First-principles data

DFT-PBEsol run on Cd2STe2Zn (#21) finished: enthalpy of formation = -0.36 eV atom⁻¹
optB86b-vdW run on Ga3GeSe2 (#71) (remark: doubtful: it includes the strain energy of another functional's geometry) finished: enthalpy of formation = -0.24 eV atom⁻¹